Compound  System  Method  Remark  Et − Ev (+1/0), 4H-SiC [eV]
interstitial C atom close to the interface between SiO₂ and 4H-SiC(112̄0)  0.9 Å into the 4H-SiC from interface 1, bonded to 1 C + 2 Si at charge +2, bonded to 1 C + 3 Si at charge -2  TASK  one site in one model; a lower state of another sort isn't counted; the defect moves or rebonds away from this site; the same calculation in HSE06 missed its lab check  0.59